1. Ta4Ni3CuSi4 [Pm]: DFT (r2SCAN) ΔE<sub>f</sub> -0.64 eV per atom
2. rhombohedral NaSr<sub>3</sub>F<sub>6</sub> [R-3m]: r2SCAN, from the optical spectrum Drude plasma energy ħω_p 2.02 eV
3. Cs3Hg2F7 [I4/mmm]: r2SCAN+rVV10 Brillouin figure (n⁷p²/ρv)_max 75.4 10⁻⁹ m² s/kg, pressure coefficient of the mean refractive index 7.22 10⁻³ per GPa, max. stress optical coefficient (SOC) 8.3 per TPa, largest longitudinal-mode acousto-optic figure of merit 4.96 10⁻¹⁵ s³/kg
4. rhombohedral NaAg(IO<sub>3</sub>)<sub>2</sub> [R3]: r2SCANh net magnetic moment μ 0.00 Bohr magnetons per atom
5. cubic K<sub>6</sub>PtTe<sub>2</sub> [Fm-3m]: r2SCAN with spin-orbit coupling valence-band-edge spin splitting calculated with r²SCAN 0.000 meV, Rashba spin-orbit coupling strength at the top of the valence band in r2SCAN 0.00 eV Å, CBM spin splitting (r2SCAN) 0.000 meV, α<sub>R</sub> (CBM, r2SCAN) 0.00 eV Å, valley splitting energy at the top of the valence band with the r2SCAN meta-GGA 0.000 meV
6. trigonal Lu<sub>5</sub>(BO<sub>3</sub>)<sub>3</sub>(CO<sub>3</sub>)<sub>3</sub> [P3]: r2SCAN, of the electrons alone, at long wavelengths refractive index n 1.712, linear birefringence 0.129
7. L12-ordered AgAu<sub>3</sub>: DFT (r2SCAN) ρ<sub>calc</sub> 16.64 g/cc, decomposition energy ΔE<sub>d</sub> (compound minus competing phases) -13 meV/atom, cohesive energy E<sub>c</sub> 3.34 eV per atom, DOS at E<sub>F</sub> 0.27 per eV per atom
8. monoclinic PdPtP<sub>4</sub> [P2<sub>1</sub>/c]: hybrid DFT (HSE06) computed minimum direct energy gap 1.39 eV, ρ<sub>calc</sub> 7.64 g/cc
9. Cs2Au [Fm-3m]: DFT (r2SCAN) ρ<sub>calc</sub> 4.79 g/cc, cohesive energy E<sub>c</sub> 1.84 eV per atom, DOS at E<sub>F</sub> 0.68 per eV per atom
10. LiSi5 [P-3m1]: r2SCAN+rVV10 average volume per atom 18.9 Å^3/atom
11. InGa2Se2S [P1]: r2SCAN+rVV10, averaged at 300 K direction-averaged hole mass 0.41 m0
12. cubic HfAl<sub>2</sub> [Fd-3m]: DFT (PBEsol) room-temperature resistivity 28.0 μΩ·cm